crystal  space group  theory  Reuss bulk modulus at 300 K by a learned potential [GPa]
hexagonal Sn3Nb2Zr3Sc  P63/mcm, no. 193  a learned potential, Reuss's bound at 300 K, on a structure that the potential relaxed and DFT didn't  116.7
cubic Ir3La4  I-43d, no. 220  a learned potential, Reuss's bound at 300 K, on a structure that the potential relaxed and DFT didn't  79
trigonal Tl3CdTb2  P3m1, no. 156  a learned potential, Reuss's bound at 300 K, on a structure that the potential relaxed and DFT didn't  61.3
hexagonal BiHgNa  P63mc, no. 186  PET-OMAD, Reuss's bound at 300 K, on a structure that the potential relaxed and DFT didn't  26.9
Dy2Pd3PbBi  R3m  a learned potential, Reuss's bound at 300 K, on a structure that the potential relaxed and DFT didn't  91.8
tetragonal AlEuNdO4  I4mm, no. 107  a learned potential, Reuss's bound at 300 K, on a structure that the potential relaxed and DFT didn't  163.3
LiMoF4  Cmmm  a learned potential, Reuss's bound at 300 K, on a structure that the potential relaxed and DFT didn't  52
hexagonal NbLiTe2  P63/mmc, no. 194  PET-MAD, Reuss's bound at 300 K (on a structure that the potential relaxed and DFT didn't)  47
cubic Bi3La4  I-43d, no. 220  a learned potential, Reuss's bound at 300 K, on a structure that the potential relaxed and DFT didn't  56.2
tetragonal PbTl4RhPr  P4/mmm, no. 123  a learned potential, Reuss's bound at 300 K, on a structure that the potential relaxed and DFT didn't  65.5
orthorhombic MgTb2BaO5  Immm, no. 71  a learned potential, Reuss's bound at 300 K, on a structure that the potential relaxed and DFT didn't  130.1
hexagonal ZnPdCa  P-62m, no. 189  PET-OMAD, Reuss's bound at 300 K (on a structure that the potential relaxed and DFT didn't)  73
LaBeC5  Amm2  a learned potential, Reuss's bound at 300 K, on a structure that the potential relaxed and DFT didn't  116.9
MoNiP2  P63/mmc  a learned potential, Reuss's bound at 300 K, on a structure that the potential relaxed and DFT didn't  190.4
TaIrSi  Pnma  a learned potential, Reuss's bound at 300 K, on a structure that the potential relaxed and DFT didn't  265.2
trigonal Ga9Ni7  P-3m1, no. 164  a learned potential, Reuss's bound at 300 K, on a structure that the potential relaxed and DFT didn't  134.6